{"formula": "alpha-quartz SiO2", "xc": "AM05", "relative energy E_rel (reference: P6222 structure) [meV atom⁻¹]": -16.03}